Within harmonic transition-state theory on r2SCAN+rVV10//rev-vdW-DF2, the loss of one H atom from adsorbed N2H4 to the Mo(321) surface, leaving NH2NH* and H*, at a N(CH3)2 precoverage of 3.6 per nm² (lateral cell area: 1.11 nm²) (remark: the same calculation in rev-vdW-DF2 missed its lab check on clean surfaces' barriers) is found to have a log10 of the forward rate constant in s⁻¹ (200 °C) of 9.7, a log10 of the forward rate constant in s⁻¹ (300 °C) of 10.2, a log10 of the forward rate constant in s⁻¹ (400 °C) of 10.7 and a log10 of the backward rate constant in s⁻¹ (300 °C, per site at unit coverages) of -4.7.
Within harmonic transition-state theory on r2SCAN+rVV10//rev-vdW-DF2, *CoH(PF3)4 decomposition to *CoH(PF3)3 + *PF3 over the Si-terminated (111) facet of CoSi2 already covered by 6.1 Co adatoms per nm² (lateral cell area: 1.49 nm²) (remark: the same calculation in rev-vdW-DF2 missed its lab check on clean surfaces' barriers; may include the slab's own magnetism; an adsorbed state may be short-lived; the program warned about an electronic state; no saddle, as the path falls straight to the products; may be too fast, as any rise to the separated fragments isn't counted; further bonds break past the saddle) is found to have a log10 of the forward rate constant in s⁻¹ (200 °C) of 11.5, a log10 of the forward rate constant in s⁻¹ (300 °C) of 11.3 and a log10 of the forward rate constant in s⁻¹ (400 °C) of 11.2.
Within harmonic transition-state theory on RPBE//rev-vdW-DF2, the reaction H2* → 2 H* on Ni/Si-terminated NiSi(111) precovered with 1.9 (EtCp) per nm² (lateral cell area: 1.54 nm²) is found to have a log10 of the forward rate constant in s⁻¹ (200 °C) of 8.2, a log10 of the forward rate constant in s⁻¹ (300 °C) of 8.6, a log10 of the forward rate constant in s⁻¹ (400 °C) of 8.8 and a log10 of the backward rate constant in s⁻¹ (300 °C, per site at unit coverages) of 1.3.
Within harmonic transition-state theory on rev-vdW-DF2, the reaction Ti(N(CH3)2)3Cp(NH)* → Ti(HN(CH3)2)(N(CH3)2)2CpN* on N/Ti-terminated TiN(100) (remark: this method missed its lab check on barriers; only an estimate, as no saddle converged; further bonds break past the saddle) is found to have a log10 of the forward rate constant in s⁻¹ (200 °C) of 3.6, a log10 of the forward rate constant in s⁻¹ (300 °C) of 5.4, a log10 of the forward rate constant in s⁻¹ (400 °C) of 6.7 and a log10 of the backward rate constant in s⁻¹ (300 °C) of 4.0.
Si3H8* → SiH3SiH2* + SiH3* on silicon-terminated C54-TiSi2(111) with 15.4 preadsorbed F/nm² (lateral cell area: 1.36 nm²) was studied in harmonic transition-state theory on r2SCAN+rVV10//rev-vdW-DF2 (remark: the same calculation in rev-vdW-DF2 missed its lab check on clean surfaces' barriers; the surface itself rearranges; the layer rearranges into a lower form than its reference; an adsorbed state may be short-lived; it may split as it lands; the layer has a lower arrangement that the search missed; counts from the reactant's rearranged layer; the top may be too high, as its layer is in a higher form than the reactant's; may include a further rebuilding of the surface; only an estimate, as no saddle converged), where its log10 of the forward rate constant in s⁻¹ (200 °C) equals -18.6, its log10 of the forward rate constant in s⁻¹ (300 °C) equals -13.6 and its log10 of the forward rate constant in s⁻¹ (400 °C) equals -10.1.
Within harmonic transition-state theory on RPBE//rev-vdW-DF2, SiH2I2* ⟶ SiHI2* + H* on a 6.3 nm⁻² Cl-precovered, Si-terminated PtSi(011) surface (b < a < c) (lateral cell area: 1.58 nm²) (remark: the surface itself rearranges; the reactant is unbound in this method, so this means little) is found to have a log10 of the forward rate constant in s⁻¹ (200 °C) of -15.6, a log10 of the forward rate constant in s⁻¹ (300 °C) of -10.9 and a log10 of the forward rate constant in s⁻¹ (400 °C) of -7.5.
Within harmonic transition-state theory on r2SCAN+rVV10//rev-vdW-DF2, the elementary step SiFCH3* + * → CH3* + SiF* on Pt(111) (remark: the same calculation in rev-vdW-DF2 missed its lab check on barriers) is found to have a log10 of the forward rate constant in s⁻¹ (200 °C) of 7.4, a log10 of the forward rate constant in s⁻¹ (300 °C) of 8.2, a log10 of the forward rate constant in s⁻¹ (400 °C) of 8.8 and a log10 of the backward rate constant in s⁻¹ (300 °C, per site at unit coverages) of 5.1.
Within harmonic transition-state theory on r2SCAN+rVV10//rev-vdW-DF2, the surface reaction SiHCl3_ads → SiHCl2_ads + Cl_ads on single-crystal Rh(100) (remark: the same calculation in rev-vdW-DF2 missed its lab check on barriers; it probably has a faster way to split; further bonds break past the saddle) is found to have a log10 of the forward rate constant in s⁻¹ (200 °C) of 11.4, a log10 of the forward rate constant in s⁻¹ (300 °C) of 11.6, a log10 of the forward rate constant in s⁻¹ (400 °C) of 11.7, a log10 of the backward rate constant in s⁻¹ (300 °C, per site at unit coverages) of -8.8 and a log10 of the reaction probability per collision from the gas (300 °C) of 0.0.
the reaction AlH(Cp)* → Al(Cp)* + H* on Al/Cu-terminated η2-CuAl(001) (axes b < c < a) was studied in harmonic transition-state theory on rev-vdW-DF2 (remark: this method missed its lab check on barriers), where its log10 of the forward rate constant in s⁻¹ (200 °C) equals 8.5, its log10 of the forward rate constant in s⁻¹ (300 °C) equals 9.3, its log10 of the forward rate constant in s⁻¹ (400 °C) equals 9.8 and its log10 of the backward rate constant in s⁻¹ (300 °C, per site at unit coverages) equals 11.6.
Within harmonic transition-state theory on r2SCAN+rVV10//rev-vdW-DF2, the reaction Al(C2H5)(Cp)* → Al(C2H5)* + (Cp)* on Al/Ir-terminated IrAl(110) (remark: the same calculation in rev-vdW-DF2 missed its lab check on barriers; an adsorbate's ring lies on the surface, and has nearly left its metal; the barrier may be too low, as DFT didn't follow the whole path) is found to have a log10 of the forward rate constant in s⁻¹ (200 °C) of -1.5, a log10 of the forward rate constant in s⁻¹ (300 °C) of 1.1 and a log10 of the forward rate constant in s⁻¹ (400 °C) of 3.0.
the reaction AlCl3* → AlCl2* + Cl* on Al-terminated RuAl(100) precovered with 2.5 Me-amd per nm² (1.61 nm² cell, Me-amd: N,N'-dimethylacetamidinate) was studied in harmonic transition-state theory on RPBE//rev-vdW-DF2 (remark: the layer rearranges into a higher form than its reference, and a lower one may exist; the barrier may be too high, as the path starts above the reactants' lowest state; the saddle has no imaginary mode on a rigid slab; may be too fast, as any rise to the separated fragments isn't counted), where its log10 of the forward rate constant in s⁻¹ (200 °C) equals 6.3, its log10 of the forward rate constant in s⁻¹ (300 °C) equals 7.4 and its log10 of the forward rate constant in s⁻¹ (400 °C) equals 8.1.
the reaction hfac* + O* → CF3C(O)CC(CF3)O* + OH* on Ir(100) (hfac: hexafluoroacetylacetonate) was studied in harmonic transition-state theory on RPBE//rev-vdW-DF2 (remark: the barrier may be too low, as DFT didn't follow the whole path), where its log10 of the forward rate constant in s⁻¹ (200 °C, per site at unit coverages) equals 3.3, its log10 of the forward rate constant in s⁻¹ (300 °C, per site at unit coverages) equals 5.0, its log10 of the forward rate constant in s⁻¹ (400 °C, per site at unit coverages) equals 6.1 and its log10 of the backward rate constant in s⁻¹ (300 °C, per site at unit coverages) equals 3.6.
WF6* dissociation to WF5* + F* over Si-precovered, Si-terminated tetragonal WSi2(112) (14.5 adatoms/nm²) (lateral cell area: 1.24 nm²) was studied in harmonic transition-state theory on rev-vdW-DF2 (remark: this method missed its lab check on clean surfaces' barriers; an adsorbed state may be short-lived; the search may have missed a lower arrangement of the layer; the saddle is mainly another motion than the bond's breaking; may be too fast, as any rise to the separated fragments isn't counted), where its log10 of the forward rate constant in s⁻¹ (200 °C) equals 10.4, its log10 of the forward rate constant in s⁻¹ (300 °C) equals 10.6 and its log10 of the forward rate constant in s⁻¹ (400 °C) equals 10.8.
Within harmonic transition-state theory on RPBE//rev-vdW-DF2, the decomposition of the AlH adsorbate to Al and H adatoms on nickel (111) (remark: the saddle is mainly another motion than the bond's breaking) is found to have a log10 of the forward rate constant in s⁻¹ (200 °C) of 4.4, a log10 of the forward rate constant in s⁻¹ (300 °C) of 5.9, a log10 of the forward rate constant in s⁻¹ (400 °C) of 6.9 and a log10 of the backward rate constant in s⁻¹ (300 °C, per site at unit coverages) of 6.7.
the elementary step SiI2(CH3)2* + * → SiI2CH3* + CH3* on Cu(111) was studied in harmonic transition-state theory on optB88-vdW//rev-vdW-DF2 (remark: the same calculation in rev-vdW-DF2 missed its lab check on barriers; the path may rise further; only an estimate, as no saddle converged; further bonds break past the saddle), where its log10 of the forward rate constant in s⁻¹ (200 °C) equals 1.9, its log10 of the forward rate constant in s⁻¹ (300 °C) equals 4.0, its log10 of the forward rate constant in s⁻¹ (400 °C) equals 5.5 and its log10 of the reaction probability per collision from the gas (300 °C) equals -5.7.
Within harmonic transition-state theory on optB88-vdW//rev-vdW-DF2, the reaction MoH2Cp2* → MoHCp2* + H* on Si-terminated tetragonal MoSi2(112) precovered with 4.8 CH3 per nm² (lateral cell area: 1.65 nm²) (remark: the same calculation in rev-vdW-DF2 missed its lab check on clean surfaces' barriers; the surface itself rearranges; the layer rearranges into a higher form than its reference, and a lower one may exist; may be too fast, as any rise to the separated fragments isn't counted) is found to have a log10 of the forward rate constant in s⁻¹ (200 °C) of 2.3, a log10 of the forward rate constant in s⁻¹ (300 °C) of 4.1, a log10 of the forward rate constant in s⁻¹ (400 °C) of 5.3 and a log10 of the reaction probability per collision from the gas (300 °C, if the layer doesn't block it) of -8.2.
*Hf(NH)Cl + *H → *Hf(NH) + *HCl on the mixed Hf/N-terminated HfN(100) surface was studied in harmonic transition-state theory on r2SCAN+rVV10//rev-vdW-DF2 (remark: the same calculation in rev-vdW-DF2 missed its lab check on barriers; freeing the products takes more than this barrier; the path's real top is probably higher; only an estimate, as no saddle converged; a reactant or product has no intact minimum), where its log10 of the forward rate constant in s⁻¹ (200 °C, per site at unit coverages) equals -20.5, its log10 of the forward rate constant in s⁻¹ (300 °C, per site at unit coverages) equals -14.4 and its log10 of the forward rate constant in s⁻¹ (400 °C, per site at unit coverages) equals -10.1.
H2(ads) + Cl(ads) → HCl(ads) + H(ads) on Al-terminated Ni2Al3(10-11) was studied in harmonic transition-state theory on optB88-vdW//rev-vdW-DF2 (remark: the same calculation in rev-vdW-DF2 missed its lab check on barriers), where its log10 of the forward rate constant in s⁻¹ (200 °C, per site at unit coverages) equals -5.2, its log10 of the forward rate constant in s⁻¹ (300 °C, per site at unit coverages) equals -2.7, its log10 of the forward rate constant in s⁻¹ (400 °C, per site at unit coverages) equals -1.0 and its log10 of the backward rate constant in s⁻¹ (300 °C, per site at unit coverages) equals 11.7.
Within harmonic transition-state theory on optB88-vdW//rev-vdW-DF2, I atom transfer from adsorbed SiI2N(CH3)2 to the Si-terminated Mo5Si3(110) surface, leaving SiIN(CH3)2* (remark: the same calculation in rev-vdW-DF2 missed its lab check on barriers) is found to have a log10 of the forward rate constant in s⁻¹ (200 °C) of 11.4, a log10 of the forward rate constant in s⁻¹ (300 °C) of 11.6, a log10 of the forward rate constant in s⁻¹ (400 °C) of 11.8 and a log10 of the backward rate constant in s⁻¹ (300 °C, per site at unit coverages) of 1.6.
the dissociation of adsorbed SiHCl3 into adsorbed SiHCl2 and Cl on the Ta-covered, Si-terminated TaSi2(10-12) surface (17.7 Ta nm⁻²) (lateral cell area: 1.53 nm²) was studied in harmonic transition-state theory on optB88-vdW//rev-vdW-DF2 (remark: the same calculation in rev-vdW-DF2 missed its lab check on clean surfaces' barriers; an adsorbed state may be short-lived; it may split as it lands; the layer has a lower arrangement that the search missed; the saddle is mainly another motion than the bond's breaking; further bonds break past the saddle), where its log10 of the forward rate constant in s⁻¹ (200 °C) equals 12.6, its log10 of the forward rate constant in s⁻¹ (300 °C) equals 12.7 and its log10 of the forward rate constant in s⁻¹ (400 °C) equals 12.7.
the reaction Ru(C6H6)(chd)* → Ru(cyclo[CH2CHCHCHCHCH])(C6H6)* + H* on Ru(0001) precovered with 7.5 CO per nm² (1.59 nm² cell, chd: 1,3-cyclohexadiene) was studied in harmonic transition-state theory on rev-vdW-DF2 (remark: this method missed its lab check on clean surfaces' barriers; may be too fast, as any rise to the separated fragments isn't counted), where its log10 of the forward rate constant in s⁻¹ (200 °C) equals 3.6, its log10 of the forward rate constant in s⁻¹ (300 °C) equals 5.3 and its log10 of the forward rate constant in s⁻¹ (400 °C) equals 6.5.
the reaction SiH3Cl* → SiH3* + Cl* on Si-terminated NbSi2(10-12) precovered with 7.8 CH3O per nm² (1.53 nm² cell) was studied in harmonic transition-state theory on RPBE//rev-vdW-DF2 (remark: the surface itself rearranges; an adsorbed state may be short-lived; it may split as it lands; the saddle has no imaginary mode on a rigid slab; the layer rearranges into a higher form than its reference, and a lower one may exist; the barrier may be too low, as DFT didn't follow the whole path; the reactant is unbound in this method, so this means little), where its log10 of the forward rate constant in s⁻¹ (200 °C) equals -21.1, its log10 of the forward rate constant in s⁻¹ (300 °C) equals -15.7 and its log10 of the forward rate constant in s⁻¹ (400 °C) equals -11.9.
Within harmonic transition-state theory on RPBE//rev-vdW-DF2, the reaction RhCl(CO)2* → Rh(CO)2* + Cl* on Si-terminated MnP-type RhSi(011) (axes b < a < c) precovered with 20.2 Rh per nm² (1.58 nm² cell) (remark: the surface itself rearranges; an adsorbed state may be short-lived; it may split as it lands; may be too fast, as any rise to the separated fragments isn't counted) is found to have a log10 of the forward rate constant in s⁻¹ (200 °C) of 9.6, a log10 of the forward rate constant in s⁻¹ (300 °C) of 10.0 and a log10 of the forward rate constant in s⁻¹ (400 °C) of 10.3.
Within harmonic transition-state theory on rev-vdW-DF2, AlI3(ads) → AlI2(ads) + I(ads) on θ-CuAl2(001) (Al termination, Cl precoverage 8.2 nm⁻²) (lateral cell area: 1.46 nm²) (remark: this method missed its lab check on clean surfaces' barriers; the surface itself rearranges; the layer rearranges into a higher form than its reference, and a lower one may exist; may be too fast, as any rise to the separated fragments isn't counted) is found to have a log10 of the forward rate constant in s⁻¹ (200 °C) of 3.0, a log10 of the forward rate constant in s⁻¹ (300 °C) of 4.7 and a log10 of the forward rate constant in s⁻¹ (400 °C) of 5.9.
the reaction Ni(CH2CHCH2)(Cp)* → Ni(cyclo[CCHCHCHCH])(CH2CHCH2)* + H* on Ni-terminated δ-Ni2Si(100) (axes b < a < c) precovered with 22.9 Ni per nm² (lateral cell area: 1.05 nm²) was studied in harmonic transition-state theory on r2SCAN+rVV10//rev-vdW-DF2 (remark: the same calculation in rev-vdW-DF2 missed its lab check on clean surfaces' barriers; may include the slab's own magnetism; an adsorbate's ring lies on the surface, and has nearly left its metal; an adsorbed state may be short-lived; the program warned about an electronic state; may be too fast, as any rise to the separated fragments isn't counted), where its log10 of the forward rate constant in s⁻¹ (200 °C) equals 6.2, its log10 of the forward rate constant in s⁻¹ (300 °C) equals 7.4 and its log10 of the forward rate constant in s⁻¹ (400 °C) equals 8.2.
Within harmonic transition-state theory on rev-vdW-DF2, the reaction H2O* → OH* + H* on Al-terminated D023-ZrAl3(110) (remark: this method missed its lab check on barriers) is found to have a log10 of the forward rate constant in s⁻¹ (200 °C) of 9.7, a log10 of the forward rate constant in s⁻¹ (300 °C) of 10.1, a log10 of the forward rate constant in s⁻¹ (400 °C) of 10.5, a log10 of the backward rate constant in s⁻¹ (300 °C, per site at unit coverages) of -1.8 and a log10 of the reaction probability per collision from the gas (300 °C) of -0.5.
Within harmonic transition-state theory on RPBE//rev-vdW-DF2, the reaction Al(CH3CH(CH2)CH3)2* + NiCl2* → Al(CH3CH(CH2)CH3)2Cl* + NiCl* on Al-terminated NiAl(100) is found to have a log10 of the forward rate constant in s⁻¹ (200 °C, per site at unit coverages) of 6.4, a log10 of the forward rate constant in s⁻¹ (300 °C, per site at unit coverages) of 7.5, a log10 of the forward rate constant in s⁻¹ (400 °C, per site at unit coverages) of 8.3 and a log10 of the backward rate constant in s⁻¹ (300 °C, per site at unit coverages) of 8.6.
the reaction between adsorbed H2O and one oxygen adatom to yield 2 surface-bound OH species on the Si/Ti-terminated (0001) face of Ti5Si3 was studied in harmonic transition-state theory on r2SCAN+rVV10//rev-vdW-DF2 (remark: the same calculation in rev-vdW-DF2 missed its lab check on barriers; run without spin, with rev-vdW-DF2's change with spin added; the program warned about an electronic state; an adsorbed atom has sunk below the surface; the barrier may be too low, as DFT didn't follow the whole path), where its log10 of the forward rate constant in s⁻¹ (200 °C, per site at unit coverages) equals 3.5, its log10 of the forward rate constant in s⁻¹ (300 °C, per site at unit coverages) equals 5.0 and its log10 of the forward rate constant in s⁻¹ (400 °C, per site at unit coverages) equals 6.0.
Within harmonic transition-state theory on rev-vdW-DF2, adsorbed Hf(CH3O) reacting with adsorbed H to give adsorbed Hf and adsorbed CH3OH on Si-terminated HfSi(210) (axes b < c < a) (remark: this method missed its lab check on barriers; the saddle is only one stage's, and another may be higher; the barrier may be too low, as DFT didn't follow the whole path; DFT didn't follow the whole path) is found to have a log10 of the forward rate constant in s⁻¹ (200 °C, per site at unit coverages) of -12.5, a log10 of the forward rate constant in s⁻¹ (300 °C, per site at unit coverages) of -7.9, a log10 of the forward rate constant in s⁻¹ (400 °C, per site at unit coverages) of -4.7 and a log10 of the backward rate constant in s⁻¹ (300 °C, per site at unit coverages) of 6.8.
the reaction Si3H8* → SiH3SiH2SiH2* + H* on Ru/Si-terminated CsCl-type RuSi(110) precovered with 12.3 F per nm² (0.97 nm² cell) was studied in harmonic transition-state theory on RPBE//rev-vdW-DF2 (remark: the surface itself rearranges; the layer rearranges into a lower form than its reference; an adsorbed state may be short-lived; it may split as it lands; the layer has a lower arrangement that the search missed; counts from the reactant's rearranged layer; may include a further rebuilding of the surface; the reactant is unbound in this method, so this means little), where its log10 of the forward rate constant in s⁻¹ (200 °C) equals 0.3, its log10 of the forward rate constant in s⁻¹ (300 °C) equals 2.2 and its log10 of the forward rate constant in s⁻¹ (400 °C) equals 3.5.
the SiCl2CH3* → CH3* + SiCl2* step on the ScSi(010) slab with Sc and Si in its terminating layer (bulk axis order c < a < b) was studied in harmonic transition-state theory on optB88-vdW//rev-vdW-DF2 (remark: the same calculation in rev-vdW-DF2 missed its lab check on barriers; only an estimate, as no saddle converged), where its log10 of the forward rate constant in s⁻¹ (200 °C) equals 8.4, its log10 of the forward rate constant in s⁻¹ (300 °C) equals 9.4, its log10 of the forward rate constant in s⁻¹ (400 °C) equals 10.1 and its log10 of the backward rate constant in s⁻¹ (300 °C, per site at unit coverages) equals 9.9.
Within harmonic transition-state theory on RPBE//rev-vdW-DF2, the reaction Zr(CH3)2(Cp)* → Zr(CH3)2* + (Cp)* on Si-terminated ZrSi2(021) (axes c < a < b) (remark: only an estimate, as no saddle converged) is found to have a log10 of the forward rate constant in s⁻¹ (200 °C) of -8.6, a log10 of the forward rate constant in s⁻¹ (300 °C) of -4.8, a log10 of the forward rate constant in s⁻¹ (400 °C) of -2.2 and a log10 of the backward rate constant in s⁻¹ (300 °C, per site at unit coverages) of 1.9.